Simulation summary

* C40 CrSi2 (P6222): r2SCAN lattice thermal conductivity in its best direction at 300 K by the Boltzmann equation in r2SCAN 34.37 W/(m K)
* BaPdS2 (Cmcm): r²SCAN+rVV10 lattice thermal conductivity in its best direction at 300 K by the Boltzmann equation in r2SCAN 2.91 W/(m K)
* ZnGa2SnN4 (P-42m), temperature: 300: r2SCAN lattice thermal conductivity in its best direction at 300 K by the Boltzmann equation in r2SCAN 76.64 W/(m K), mean lattice thermal conductivity with one isotope of each element at 300 K by the Boltzmann equation in r2SCAN 89.95 W/(m K), share of the heat-carrying phonons' scattering that is by four-phonon collisions at 300 K by the Boltzmann equation in r2SCAN 4.3 %, free path beyond which half of the heat is carried at 300 K by the Boltzmann equation in r2SCAN 245.5 nm, lattice thermal conductivity along a at 300 K by the Boltzmann equation in r2SCAN 76.64 W/(m K), lattice thermal conductivity along b at 300 K by the Boltzmann equation in r2SCAN 76.64 W/(m K)
* chalcopyrite Ga0.5Al0.5N, temperature: 300: r2SCAN lattice thermal conductivity in its best direction at 300 K by the Boltzmann equation in r2SCAN 106.50 W/(m K), mean lattice thermal conductivity with one isotope of each element at 300 K by the Boltzmann equation in r2SCAN 106.11 W/(m K), share of the heat-carrying phonons' scattering that is by four-phonon collisions at 300 K by the Boltzmann equation in r2SCAN 1.8 %, free path beyond which half of the heat is carried at 300 K by the Boltzmann equation in r2SCAN 416.2 nm, lattice thermal conductivity along a at 300 K by the Boltzmann equation in r2SCAN 98.31 W/(m K), lattice thermal conductivity along b at 300 K by the Boltzmann equation in r2SCAN 98.31 W/(m K)
* PtSe (P42/mmc), temperature: 300: r2SCAN lattice thermal conductivity in its best direction at 300 K by the Boltzmann equation in r2SCAN 39.54 W/(m K), mean lattice thermal conductivity with one isotope of each element at 300 K by the Boltzmann equation in r2SCAN 38.84 W/(m K), share of the heat-carrying phonons' scattering that is by four-phonon collisions at 300 K by the Boltzmann equation in r2SCAN 8.9 %, free path beyond which half of the heat is carried at 300 K by the Boltzmann equation in r2SCAN 176.4 nm, lattice thermal conductivity along a at 300 K by the Boltzmann equation in r2SCAN 39.54 W/(m K), lattice thermal conductivity along b at 300 K by the Boltzmann equation in r2SCAN 39.54 W/(m K)
* ScGa3O5 (C2/m), temperature: 300: r2SCAN lattice thermal conductivity in its best direction at 300 K by the Boltzmann equation in r2SCAN 30.46 W/(m K), mean lattice thermal conductivity with one isotope of each element at 300 K by the Boltzmann equation in r2SCAN 16.59 W/(m K), share of the heat-carrying phonons' scattering that is by four-phonon collisions at 300 K by the Boltzmann equation in r2SCAN 4.9 %, free path beyond which half of the heat is carried at 300 K by the Boltzmann equation in r2SCAN 79.9 nm, lattice thermal conductivity along a at 300 K by the Boltzmann equation in r2SCAN 11.09 W/(m K), lattice thermal conductivity along b at 300 K by the Boltzmann equation in r2SCAN 30.46 W/(m K)
* RuGaAl (Fdd2), temperature: 300: r2SCAN lattice thermal conductivity in its best direction at 300 K by the Boltzmann equation in r2SCAN 13.10 W/(m K), mean lattice thermal conductivity with one isotope of each element at 300 K by the Boltzmann equation in r2SCAN 11.44 W/(m K), share of the heat-carrying phonons' scattering that is by four-phonon collisions at 300 K by the Boltzmann equation in r2SCAN 4.3 %, free path beyond which half of the heat is carried at 300 K by the Boltzmann equation in r2SCAN 46.9 nm, lattice thermal conductivity along a at 300 K by the Boltzmann equation in r2SCAN 10.66 W/(m K), lattice thermal conductivity along b at 300 K by the Boltzmann equation in r2SCAN 13.10 W/(m K)
* V2CrMnSi (R3m), temperature: 300: r2SCAN (remark: without scattering by spins) lattice thermal conductivity in its best direction at 300 K by the Boltzmann equation in r2SCAN 66.86 W/(m K), mean lattice thermal conductivity with one isotope of each element at 300 K by the Boltzmann equation in r2SCAN 70.02 W/(m K), lattice thermal conductivity along a at 300 K by the Boltzmann equation in r2SCAN 66.86 W/(m K), lattice thermal conductivity along b at 300 K by the Boltzmann equation in r2SCAN 66.86 W/(m K), lattice thermal conductivity along c at 300 K by the Boltzmann equation in r2SCAN 63.43 W/(m K)